Computed values

compound & system & functional & remark & CTL (+1/0) referenced to the VBM of single-layer WSe2 [eV] \\
\hline
an O vacancy near the interface of amorphous Al2O3 on monolayer WSe2 & 2.1 Å into the amorphous Al2O3 from interface 2, at a site bonded to 3 Al & r2SCAN+rVV10 & one site in one model; one charge is only metastable; the same calculation in HSE06 missed its lab check & -0.56 \\